First-principles data

| compound | case | theory | remark | result |
|---|---|---|---|---|
| reaction Al(CH3CH(CH2)CH3)2(CH2CHCH2)* → Al(CH3CH(CH2)CH3)2* + CH2CHCH2* on Al/Ni-terminated NiAl(110) | - | harmonic transition-state theory on r2SCAN+rVV10//rev-vdW-DF2 | the same calculation in rev-vdW-DF2 missed its lab check on barriers | lg(k$_{fwd}$/s⁻¹) at 200 °C 10.7; lg(k$_{fwd}$/s⁻¹) at 300 °C 11.0; lg(k$_{fwd}$/s⁻¹) at 400 °C 11.2; log10 of the reverse rate constant in s⁻¹ at 300 °C, per site at unit coverages 7.7; reactive sticking coefficient at 300 °C (log10) 0.0 |
| the reaction Rh(EtCp)(chd)* → Rh(cyclo[CH2CHCHCHCHCH])(EtCp)* + H* on Rh(211) | chd: 1,3-cyclohexadiene | harmonic transition-state theory on r2SCAN+rVV10//rev-vdW-DF2 | the same calculation in rev-vdW-DF2 missed its lab check on barriers; the slab's lower magnetic state isn't used; further bonds break past the saddle | lg(k$_{fwd}$/s⁻¹) at 200 °C 8.7; lg(k$_{fwd}$/s⁻¹) at 300 °C 9.5; lg(k$_{fwd}$/s⁻¹) at 400 °C 10.1; reactive sticking coefficient at 300 °C (log10) 0.0 |
| the reaction CHC(CH)O* + O* → CHC(C)O* + OH* on Ru(10-15) | - | harmonic transition-state theory on rev-vdW-DF2 | this method missed its lab check on barriers | log10 of the forward reaction rate per site in s⁻¹ at unit coverages and 200 °C -2.6; log10 of the forward reaction rate per site in s⁻¹ at unit coverages and 300 °C 0.1; log10 of the forward reaction rate per site in s⁻¹ at unit coverages and 400 °C 2.0; log10 of the reverse rate constant in s⁻¹ at 300 °C, per site at unit coverages 0.6 |
| BHCl* → BCl* + H* on Mo(110) | - | harmonic transition-state theory on optB88-vdW//rev-vdW-DF2 | the same calculation in rev-vdW-DF2 missed its lab check on barriers | lg(k$_{fwd}$/s⁻¹) at 200 °C 11.0; lg(k$_{fwd}$/s⁻¹) at 300 °C 11.3; lg(k$_{fwd}$/s⁻¹) at 400 °C 11.6; log10 of the reverse rate constant in s⁻¹ at 300 °C, per site at unit coverages 9.7 |